Formula & Space group & System & Functional & Result & observed \\
\hline
silver molybdate & Fddd, orthorhombic & - & DFT (PBE) & density 4.89 g/cm³; energy above competing phases -25 meV/atom; cohesive energy 4.60 eV/atom & Ag2MoO4 (Fd-3m): density 6.18 g/cm³ \\
Ge2C8F7 & P1 & no spin & r²SCAN+rVV10 & density 3.15 g/cm³; cohesive energy 5.71 eV/atom; states at Fermi level 0.331 per eV per atom & - \\
NiCuKF$_{6}$ & P4$_{2}$/mmc, tetragonal & - & r²SCAN+U & density 3.92 g/cm³; energy above competing phases 10 meV/atom & - \\
RaMnO$_{4}$B & Pnma, orthorhombic & - & r²SCAN+U+rVV10 & density 6.43 g/cm³; energy above competing phases -22 meV/atom & - \\
iridium(III) sulfide & Pbcn, orthorhombic & spin-unpolarized & DFT (PBE) & density 9.98 g/cm³; cohesive energy 5.14 eV/atom & Ir2S3 (Pbcn): cohesive energy 5.06 eV per atom; Ir2S3 (orthorhombic, Pbcn): density 10.2 g/cm³ (298 K) \\
RbAlTe2 & I4/mcm & - & DFT (PBE) & density 4.26 g/cm³; energy above competing phases -46 meV/atom; cohesive energy 3.05 eV/atom & - \\
β-WB & Cmcm & - & r2SCAN meta-GGA & density 15.62 g/cm³; energy above competing phases 15 meV/atom; cohesive energy 7.44 eV/atom; states at Fermi level 0.38 per eV per atom & density 16 g/cm³ (β); WB (tetragonal, I41/amd): cohesive energy 7.73 eV per atom (atomization energy from thermochemical data at 298 K) \\
nine-layer rhombohedral barium ruthenate & - & - & r2SCAN meta-GGA & density 6.88 g/cm³; energy above competing phases 6 meV/atom; cohesive energy 5.41 eV/atom & - \\
TiIrBi & F-43m & - & r²SCAN+D4 & density 12.22 g/cm³; energy above competing phases 80 meV/atom & - \\
ScCoAl5 & P4/mmm & - & r2SCAN meta-GGA & density 3.55 g/cm³; energy above competing phases -4 meV/atom; cohesive energy 4.29 eV/atom; states at Fermi level 0.30 per eV per atom & - \\
BaCaFe$_{4}$O$_{8}$ & P-31m & - & r²SCAN+U & density 4.48 g/cm³ & - \\
KPt4P & P-1 & - & r2SCAN meta-GGA & density 9.19 g/cm³ & - \\
Al$_{3}$AgS$_{5}$ & P3m1, trigonal & - & r²SCANh & density 3.16 g/cm³; energy above competing phases 125 meV/atom & - \\
Al$_{2}$Co$_{3}$Na$_{3}$O$_{9}$ & P321, trigonal & - & r²SCAN+U & density 4.26 g/cm³; energy above competing phases 123 meV/atom & - \\
GaBa$_{2}$KSe$_{4}$ & I-42m, tetragonal & - & r²SCAN+rVV10 & density 4.94 g/cm³; energy above competing phases 78 meV/atom; cohesive energy 4.09 eV/atom & - \\
Cs3MnF5 & P4/mmm & - & r²SCAN+U & density 4.72 g/cm³; energy above competing phases 3 meV/atom & - \\
IrLiNa$_{2}$H$_{6}$ & Fm-3m, cubic & - & r2SCAN meta-GGA & density 4.43 g/cm³; cohesive energy 2.97 eV/atom & - \\
BiBaO$_{2}$Br & I4$_{1}$/amd, tetragonal & - & r²SCAN+rVV10 & density 6.60 g/cm³; energy above competing phases 34 meV/atom; cohesive energy 4.55 eV/atom & - \\
BaLa2ZnO5 & I4/mcm & - & r2SCAN meta-GGA & density 6.74 g/cm³; energy above competing phases -18 meV/atom; cohesive energy 5.91 eV/atom & - \\
Th2Ni3S2 & R-3m & - & r2SCAN meta-GGA & density 8.11 g/cm³; energy above competing phases 252 meV/atom; cohesive energy 5.54 eV/atom; states at Fermi level 0.23 per eV per atom & - \\
ordered Sn$_{0.5}$Ge$_{0.5}$F$_{4}$ & Cmmm, orthorhombic & - & r²SCAN+rVV10 & density 4.83 g/cm³; energy above competing phases 6 meV/atom; cohesive energy 4.08 eV/atom & - \\
Lu4B3C4 & C2/m & - & r2SCAN meta-GGA & density 9.40 g/cm³; energy above competing phases -14 meV/atom; cohesive energy 6.68 eV/atom; states at Fermi level 0.16 per eV per atom & - \\
thallium indium disulfide & Fd-3m, cubic & - & r²SCAN+rVV10 & density 6.76 g/cm³; energy above competing phases 71 meV/atom; cohesive energy 3.43 eV/atom & - \\
MgCeF$_{6}$ & R-3, rhombohedral & - & r²SCAN+U & density 3.67 g/cm³ & - \\